Simulation summary

gas-phase dissociative electron attachment e⁻ + SnH(OMe)2 → Sn(OMe)2 + H⁻
functional: CCSD(T)//ωB97X-D3(BJ)
remark: not checked against measurements
0 K thermochemical limit for the reaction: 0.14 eV

an isolated pair of neutral Cs and La atoms, lowest electronic state found, relative to the separate atoms
functional: scalar-relativistic PBE0
remark: not checked against measurements
pair interaction energy at an interatomic distance of 0.8 Å: 803.3 eV
pair interaction energy at an interatomic distance of 0.9 Å: 518.2 eV
pair interaction energy at an interatomic distance of 1 Å: 346.4 eV
pair interaction energy at an interatomic distance of 1.1 Å: 241.0 eV
pair interaction energy at an interatomic distance of 1.2 Å: 172.0 eV
pair interaction energy at an interatomic distance of 1.3 Å: 124.4 eV

gaseous Mo(NCMe)2, name: bis(acetonitrile)molybdenum
functional: ωB97M-V//ωB97X-D3(BJ)
E(cation, optimized) − E(cation, neutral geometry): -0.04 eV

Si-terminated MnP-type NiSi(100) with a flat, clean surface, cut with its top layer 0.73 Å above the next (Si) layer, primitive surface cell
functional: LAK + Boltzmann transport
remark: the same calculation in r2SCAN missed its lab check on pure metals
diffuse scattering fraction 1 - p (0 for specular scattering): 0.330
⟨Δρ·d⟩ per surface, average over current directions, thick film: 7.82 μΩ cm nm
Δρ·d per surface, thick-film limit, I ∥ [010]: 9.78 μΩ cm nm
Δρ·d per surface, thick-film limit, I ∥ [001]: 5.87 μΩ cm nm
surface diffuseness 1 − p of the unrelaxed structure (0 = fully specular): 0.424
thickness-normalized surface resistivity contribution, Δρ·t per surface, thick film, hypothetical perfectly diffuse surface: 23.66 μΩ cm nm

a C dangling bond (backed by three C, a C on a Si site of the top layer) near the interface of SiO2 on the polar faces of 4H-SiC (model 4), 0.9 Å into the 4H-SiC from interface 1, the Si face, (0001), of 4H-SiC against SiO2, total charge 0, reaction: C• + H2O → C-OH + H
functional: r²SCAN
remark: one path at one site in one model; not checked against measurements
initial-state energy relative to the isolated neutral dangling bond and gas-phase H$_{2}$O: -0.06 eV
apparent activation energy relative to the separated neutral dangling bond and gas-phase H$_{2}$O: 2.21 eV
final-state energy relative to the isolated neutral dangling bond and gas-phase H$_{2}$O: 1.50 eV

reaction H$_{2}$* + I* → HI* + H* on N/Ti-terminated TiN(100)
functional: optB88-vdW//rev-vdW-DF2
remark: not checked against measurements
surface reaction energy ΔE, each adsorbate in its own cell: 1.86 eV

a free-standing (010) film of 6 cation layers cut from polar orthorhombic (Pca21) HfO2, polar axis c, with 1 H2O taken up on each face per 26 Å² cell
functional: r2SCAN+rVV10
remark: not checked against measurements
surface relaxation of the metal-layer spacing d_1,2 compared with the bulk crystal (first layer outermost, mean of both surfaces): -1.5 %
surface relaxation of the metal-layer spacing d_2,3 compared with the bulk crystal (first layer outermost, mean of both surfaces): 0.1 %
surface relaxation of the metal-layer spacing d_3,4 compared with the bulk crystal (first layer outermost, mean of both surfaces): -0.5 %

reaction SiO* → O* + Si* on Si-terminated TaSi$_{2}$(10-12)
functional: RPBE//rev-vdW-DF2
activation energy from the adsorbed reactant: 0.41 eV
transition-state level on the energy profile, with the gas-phase reactant as zero: -1.63 eV

β-Si$_{3}$N$_{4}$ (0001) surface with NH$_{2}$ and NH densities of 6.0 and 6.0 nm⁻², respectively, reaction N-H* + B2H6 → N-B2H5* + H2 (first ligand exchange), 1.50 nm² cell
functional: rev-vdW-DF2//r2SCAN+rVV10
remark: not checked against measurements; other bonds change too
net reaction energy including product desorption, from separated reactants to separated products: -0.76 eV
energy of reaction from isolated reactants to adsorbed products, before any product desorbs: -0.82 eV
desorption energy of the gaseous product: 0.06 eV

Ti(NMe2)4 adsorbed on Ir(111), with a quarter layer of O in fcc hollows (2×2), coverage 0.98 per nm², intact
functional: r2SCAN+rVV10
remark: partly dissociated, with a bond stretched by over 18%
net charge of the adsorbed species by Bader partitioning: 0.52 e
adsorbate-induced work-function shift, Δφ: -1.84 eV

gas-phase reaction HfF(NMe2)3 → Hf(NMe2)3 + F
functional: PBE0-D3(BJ)
Hf-F bond length to the leaving ligand in the reactant: 1.934 angstrom
summed Wiberg-Mayer bond order to the departing ligand: 0.74
relaxed force constant of the breaking bond: 345 N/m
Bader charge of the leaving ligand in the reactant: -0.76 e
ΔE$_{elec}$ for dissociation into unrelaxed fragments: 682 kJ mol⁻¹

first transition state in the aqueous cleavage of the Si-Si bond of SiH2(OH)-Si(SiH3)(GeH3)2 (a cluster model of SiGe) by HF2⁻, 3 further explicit waters, etchant at 1 mol/L, associative path; at this point: Si-F forms and 2 H transfers
functional: B3LYP-D4/C-PCM
Si–Si distance to the leaving group: 2.345 angstrom
imaginary frequency magnitude: 193 cm-1
internuclear distance of the nascent Si–F bond: 2.379 angstrom
angle between the forming bond and the leaving-group bond: 80 °

the gas-phase reaction SiH3(NiPr2) → SiH2 + HNiPr2
functional: PBE0-D3(BJ)
remark: not checked against measurements; the saddle lies below the separated products
ΔH‡_298K for a single step: 257.9 kJ mol⁻¹
activation entropy ΔS‡ at T = 298 K and p = 1 bar for a single step: -7 J/(mol K)

ZnInGaO$_{4}$ (indium gallium zinc oxide) [R3m], point defect $\mathrm{Sn_{In}}$, ordered model, charge +1, no free-carrier scattering, averaged over directions
functional: PBEsol (partly with r2SCAN force constants) + T-matrix and Boltzmann transport
remark: the same calculation in r2SCAN missed its lab check on dopants that give free carriers; the defect's scattering is probably a little low; the real, disordered material conducts heat much less well
lattice heat conductivity for 1 × 10¹⁷ defects per cubic centimetre at room temperature: 23.2 W/mK
lattice thermal conductivity at room temperature for a defect concentration of 1 × 10¹⁸ cm⁻³: 23.2 W/mK
300 K lattice thermal conductivity at a defect density of 1E19 cm-3: 23.2 W/mK
κ$_{L}$ at room temperature with 1 × 10²⁰ defects/cm³: 22.7 W/mK
phononic thermal conductivity at room temperature with 1 × 10²¹ defects per cubic centimetre: 19.5 W/mK

a-Al$_{2}$O$_{3}$ (7.2 OH/nm²), W(CO)6 adsorbed on a full inhibitor layer of (dimethylamino)trimethylsilane (bound by SiMe3(NMe2) + H* → SiC3H9* + C2H7N; 2.7 per nm²), 1.11 nm² cell, gas at 10 Pa
functional: transition-state theory on r2SCAN+rVV10
remark: not checked against measurements; one patch of a glass that a learned potential made; the slab has a lower form; with estimated vibrations
log10 of the equilibrium fractional coverage of the molecular (non-dissociated) precursor state at 250 °C, ignoring its reactions: -7.4

electron-impact ion-pair formation from gas-phase RuCl(CO) producing RuCl⁻ and CO⁺
functional: ωB97M-V//ωB97X-D3(BJ)
remark: not checked against measurements; a ground state's spin is unsure
0 K thermochemical limit for the reaction: 14.51 eV